With optB86b-vdW, we obtain for WPt3 (Pmmn) (remark: doubtful: it includes the strain energy of another functional's geometry) a heat of formation of -0.29 eV per atom.
Calculations on RuNi4Al5 (C2/m) with r2SCAN yield a heat of formation of -0.69 eV per atom.